Al2CdGa2MgO8 in Imm2, no. 44 ([100] axis strained uniaxially by -1%) was studied in r2SCAN, where its lattice constant a equals 5.799 Å, its lattice constant b equals 5.976 Å, its lattice constant c equals 8.442 Å, its density equals 5.200 g/cm³, its mean distance to the nearest neighbour equals 1.950 Å and its shortest distance from O to its first shell of neighbours equals 1.907 Å.
Ge3Ni2Pt2Si in Pm, no. 6 ([001] axis strained uniaxially by -0.5%) was studied in PBEsol, where its lattice constant a equals 5.386 Å, its lattice constant b equals 3.574 Å, its lattice constant c equals 5.954 Å, its density equals 10.92 g/cm³, its mean distance to the nearest neighbour equals 2.373 Å and its shortest distance from Pt to its first shell of neighbours equals 2.409 Å.
Within r2SCAN+D3(BJ), AlB5N6 in P-6m2, no. 187 is found to have a lattice constant a of 2.634 Å, a lattice constant c of 20.18 Å, a density of 2.260 g/cm³ and a mean distance to the nearest neighbour of 1.521 Å.
C4NbTi3 in Pmmm, no. 47 ((001) in-plane biaxial strain of +2.4%) was studied in PBEsol, where its lattice constant a equals 3.145 Å, its lattice constant b equals 4.440 Å, its lattice constant c equals 6.056 Å, its density equals 5.587 g/cm³, its mean distance to the nearest neighbour equals 2.176 Å and its shortest distance from Ti to its first shell of neighbours equals 2.167 Å.
Within PBE, ZnSiN2 in R3m (-2% biaxial strain in the (0001) plane) is found to have a lattice constant a of 3.024 Å, a lattice constant c of 15.84 Å, a density of 4.824 g/cm³, a mean distance to the nearest neighbour of 1.777 Å, a shortest distance from Zn to its first shell of neighbours of 1.940 Å and a longest distance from Zn to its first shell of neighbours of 2.123 Å.
Measurements on unstrained Al2S3 (P61) find a = 6.491, c = 17.169 Å and a density of 2.37 g/cm³. Within PBE, hexagonal alpha-aluminum sulfide ((0001) in-plane biaxial strain of +2%) is found to have a lattice constant a of 6.758 Å, a lattice constant c of 17.11 Å, a density of 2.211 g/cm³, a mean distance to the nearest neighbour of 2.273 Å, a shortest distance from S to its first shell of neighbours of 2.251 Å and a longest distance from S to its first shell of neighbours of 2.477 Å.
Within PBE, a 2D sheet of LuNbSe4 (uniaxial strain of +1.5% in the sheet plane, transverse to the shortest primitive vector) is found to have a lattice constant a of 3.698 Å, a lattice constant b of 6.732 Å, a mean distance to the nearest neighbour of 2.640 Å, a height between the outermost atoms of 3.191 Å, a shortest distance from Se to its first shell of neighbours of 2.599 Å and a longest distance from Se to its first shell of neighbours of 2.813 Å.
Fe2KS6 in Fd-3m, no. 227 (external pressure of 8 GPa) was studied in PBE (remark: not the ground state), where its lattice constant a equals 10.91 Å, its density equals 3.511 g/cm³ and its mean distance to the nearest neighbour equals 2.304 Å.
Within PBE, Ga2Mn4Ni6Sm in P4/nmm, no. 129 is found to have a lattice constant a of 8.595 Å and a lattice constant c of 4.838 Å.
CsGaO2 in Fd-3m, no. 227 was studied in r2SCAN, where its lattice constant a equals 8.434 Å, its density equals 5.196 g/cm³, its mean distance to the nearest neighbour equals 2.244 Å, its shortest distance from Cs to its first shell of neighbours equals 3.496 Å and its longest distance from Cs to its first shell of neighbours equals 3.652 Å.
Ni3Ru5 in Pmm2, no. 25 ((001) in-plane biaxial strain of -1.2%) was studied in PBEsol, where its lattice constant a equals 2.619 Å, its lattice constant b equals 4.077 Å, its lattice constant c equals 9.148 Å, its density equals 11.59 g/cm³, its mean distance to the nearest neighbour equals 2.535 Å and its shortest distance from Ni to its first shell of neighbours equals 2.522 Å.
Within PBE, CaFe2S4 in I4_1/amd, no. 141 (external pressure of 6 GPa) is found to have a lattice constant a of 6.270 Å, a lattice constant c of 11.65 Å, a density of 4.061 g/cm³, a mean distance to the nearest neighbour of 2.342 Å, a shortest distance from S to its first shell of neighbours of 2.300 Å and a longest distance from S to its first shell of neighbours of 2.302 Å.
Within PBE, Au3In2Sn3 in Pm, no. 6 ((010) in-plane biaxial strain of -2.4%) is found to have a lattice constant a of 6.666 Å, a lattice constant b of 4.119 Å, a lattice constant c of 7.429 Å, a density of 9.840 g/cm³, a mean distance to the nearest neighbour of 2.860 Å and a shortest distance from Sn to its first shell of neighbours of 2.801 Å.
VSe in Cmcm was studied in PBEsol, where its lattice constant a equals 3.780 Å, its lattice constant b equals 5.959 Å, its lattice constant c equals 5.939 Å, its density equals 6.450 g/cm³ and its mean distance to the nearest neighbour equals 2.552 Å.
Within PBEsol, Ni2GeSi in Pmm2 is found to have a lattice constant a of 3.161 Å, a lattice constant b of 3.213 Å, a lattice constant c of 4.754 Å, a density of 7.502 g/cm³, a mean distance to the nearest neighbour of 2.343 Å and a shortest distance from Ni to its first shell of neighbours of 2.312 Å.
Within PBE, CuZnSn2O6 in R3 (at 16 GPa) is found to have a lattice constant a of 5.252 Å, a lattice constant c of 13.54 Å, a density of 7.118 g/cm³, a mean distance to the nearest neighbour of 2.000 Å, a shortest distance from Sn to its first shell of neighbours of 2.017 Å and a longest distance from Sn to its first shell of neighbours of 2.127 Å.